## ZnGa$_{2}$TeS$_{3}$ (P1)
DFT-HSE06 results
computed bandgap energy: 2.65 eV

## Cd$_{3}$TeS$_{2}$ (P3m1)
DFT-HSE06 results
computed bandgap energy: 0.76 eV

## Sr$_{5}$V$_{3}$O$_{13}$ (P6$_{3}$/m)
DFT-HSE06 results
computed bandgap energy: 3.48 eV

## Ni2W(CN)8 (I4/mcm)
evGW0 results
computed bandgap energy: 3.16 eV